DFT (r2SCAN) run on K2CaSnO4 (C2/m), (31-1) surface (remark: on (31−1), next to O and Sn) finished: energy of H2's fragments side by side in r2SCAN = -0.54 eV